Computed values

We ran HSE06 on Hf4NiGa in I422 and found that its computed band-gap energy is 0.00 eV.